Computed values

H₆K₂NiPd (space group P3̄m1, trigonal)
functional: OFR2
V/N: 13.2 A^3/atom

Mo₂NbS₈Sn (space group Amm2, orthorhombic), -0.8% [001] uniaxial strain
functional: r²SCAN+D3(BJ)
V/N: 19.6 A^3/atom